Compound  Case  Functional  Remark  Result
O vacancy near the interface between amorphous HfO₂ and monolayer MoS₂, HfO₂ on top  4-coordinated site (all Hf) in amorphous HfO₂, 5.2 Å away from interface 1  HISS  one site in one model; one charge is only metastable; the same calculation in HSE06 missed its lab check  ε(+1/0) − E_VBM (monolayer MoS₂) 2.79 eV
onefold-coordinated O atom bonded to a single Al near the interface of amorphous Al₂O₃ on monolayer MoS₂  depth in a-Al₂O₃ = 0.3 Å, relative to interface 2  HSE06+D3(BJ)  one site in one model; a nearby site is lower; a lower state of another sort isn't counted; includes a wider rearrangement of the stack; this method missed its lab check  ε(+1/-1) − E_VBM (monolayer MoS₂) 1.56 eV
S vacancy near the interface between amorphous SiO₂ and monolayer MoS₂, SiO₂ on top  within 1L MoS₂, 1.5 Å away from interface no. 1  HSE06+D3(BJ)  one site in one model; includes a wider rearrangement of the stack; a broken-symmetry spin state; this method missed its lab check  ε(0/-1) − E_VBM (monolayer MoS₂) 1.45 eV